Computed values

| Formula | System | Functional | Remark | Result |
|---|---|---|---|---|
| bare In0.5Ga0.5As (110) substrate | C atom (bonded to O and 2 C) of intact adsorbed hexafluoroacetylacetone (enol), coverage = 0.69/nm2 | r²SCAN+rVV10 | the alloy is an ordered stand-in | bond length C-O 1.32 Å; shortest bond length C-C 1.34 Å; longest bond length C-C 1.52 Å; height above the adsorbate-free surface's top heavy atom 1.7 Å |
| bare RuAl (110) substrate | C atom (bonded to O and 2 C) of intact adsorbed phenol, coverage = 1.00/nm2 | r²SCAN+rVV10 | - | bond length C-O 1.37 Å; shortest bond length C-C 1.39 Å; longest bond length C-C 1.44 Å; height above the adsorbate-free surface's top heavy atom 2.3 Å |
| hydroxylated monoclinic HfO2(-111) surface (2.3 terminal OH/nm², 2.3 bridging OH/nm²) | C atom (in C11H19O2; bonded to O and 2 C; one of 2 alike) of reacted 2,2,6,6-tetramethyl-3,5-heptanedione (enol) (split into C11H19O2 (on Hf) and H (on O)), coverage = 0.57/nm2 | r²SCAN+rVV10 | other products may be lower | bond length C-O 1.29 Å; shortest bond length C-C 1.39 Å; longest bond length C-C 1.54 Å; height above the adsorbate-free surface's top heavy atom 1.7 Å |
| bare Ta(110) | C atom (bonded to O and 2 C, and to Ta of the surface; one of 2 alike) of intact adsorbed hexafluoroacetylacetone (enol), coverage 0.81 per nm² | r²SCAN+rVV10 | - | bond length C-O 1.47 Å; shortest bond length C-C 1.50 Å; longest bond length C-C 1.51 Å; bond length C-Ta (to the surface) 2.20 Å; height above the adsorbate-free surface's top heavy atom 2.0 Å |